Simulation summary

low-density amorphous InGaZnO4 (4.75 g/cm³), In atom (bonded to 5 O; to 6 O without the defect; 2.61 Å from the defect) at interstitial H (charge -1; as a hydroxyl; nearest metals Zn at 2.5 Å, In at 2.6 Å, Zn at 2.6 Å, In at 3.0 Å and Zn at 3.0 Å) / r2SCAN meta-GGA (remark: such values missed their lab check, which had only other elements; a learned potential made the glass; it may ionize in a larger cell; metals trap two of the electrons, and in HSE06 such forms are almost never as stable as charge +1) / quadrupole coupling constant C_Q of ¹¹⁵In -245 MHz / EFG tensor asymmetry 0.70
amorphous phase of In-Ga-Zn-O with 2:1:1 cation stoichiometry, In atom (bonded to 5 O at 2.03 to 2.39 Å), no defects, quench #6 / HSE06 on r2SCAN geometries (remark: such values missed their lab check, which had only other elements; a learned potential made the glass) / quadrupole coupling constant C_Q of ¹¹⁵In 190 MHz
amorphous In-Ga-Zn oxide (In:Ga:Zn = 4:2:3), In atom (bonded to 6 O; 3.48 Å from the defect) at interstitial H (charge -1; as a hydroxyl; nearest metals Zn at 2.6 Å, In at 2.6 Å, In at 2.7 Å, Ga at 2.8 Å and Ga at 3.1 Å) / LAK on r2SCAN geometries (remark: such values missed their lab check, which had only other elements; a learned potential made the glass; it may ionize in a larger cell; metals trap two of the electrons, and in HSE06 such forms are almost never as stable as charge +1) / quadrupole coupling constant C_Q of ¹¹⁵In -282 MHz
amorphous In-Ga-Zn oxide (In:Ga:Zn = 10:1:1), In atom (bonded to 6 O at 2.10 to 2.43 Å), defect-free, quenched sample 3 / r2SCAN meta-GGA (remark: such values missed their lab check, which had only other elements; a learned potential made the glass) / quadrupole coupling constant C_Q of ¹¹⁵In 254 MHz / EFG tensor asymmetry 0.41
amorphous ternary oxide containing indium and zinc in a mole ratio of 5 to 1, In atom (bonded to 6 O at 2.09 to 2.37 Å), no defects, quench #2 / LAK on r2SCAN geometries (remark: such values missed their lab check, which had only other elements; a learned potential made the glass) / quadrupole coupling constant C_Q of ¹¹⁵In -225 MHz
amorphous phase of In-Ga-Zn-O with 1:1:2 cation stoichiometry, In atom (bonded to 5 O at 2.08 to 2.27 Å), no defects, quench #3 / HSE06 on r2SCAN geometries (remark: such values missed their lab check, which had only other elements; a learned potential made the glass) / quadrupole coupling constant C_Q of ¹¹⁵In -112 MHz
amorphous phase of In-Ga-Zn-O with 1:1:4 cation stoichiometry, In atom (bonded to 6 O; 3.96 Å from the defect) at an O vacancy (charge +2; the missing O was bonded to 1 In, 1 Ga and 1 Zn; nearest metals In at 2.2 Å, Zn at 2.3 Å, Ga at 2.8 Å, Zn at 3.1 Å and Zn at 3.4 Å) / LAK on r2SCAN geometries (remark: such values missed their lab check, which had only other elements; a learned potential made the glass) / quadrupole coupling constant C_Q of ¹¹⁵In 151 MHz
non-crystalline In2O3, In atom (bonded to 5 O; 3.78 Å from the defect) at an O vacancy holding one H (charge +1; as H on metal; the missing O was bonded to 3 In; nearest metals In at 2.0 Å, In at 2.2 Å, In at 2.5 Å, In at 3.2 Å and In at 3.7 Å) / LAK on r2SCAN geometries (remark: such values missed their lab check, which had only other elements; a learned potential made the glass) / quadrupole coupling constant C_Q of ¹¹⁵In -302 MHz